- Ti6AuPd (Pm-3): EAM (force field) mean atomic volume 18.0 Å3/atom
- GaAl2As3 (I-4m2), at 1 GPa: GGA-PBEsol lowest zone-center optical phonon frequency (negative if imaginary) 75.67 cm⁻¹, isotropic average of the lattice thermal conductivity tensor at 300 K 36.20 W/(m K), phonon thermal conductivity κph in the plane normal to c at 300 K 40.00 W/(m K), mean phonon thermal conductivity κph at 300 K, excluding phonon-isotope scattering 36.51 W/(m K)
- NaGdSe2 (R-3m): r2SCAN meta-GGA mean atomic volume 26.1 Å3/atom
- ZrNi4Zn (F-43m): GGA-PBEsol density of states within about 0.2 eV of the Fermi energy 0.614 states/eV per atom, direction-averaged Drude plasma frequency 2.757 eV, direction-averaged resistivity scaling figure of merit (ρ0λ) 17.50 10⁻¹⁶ Ω m²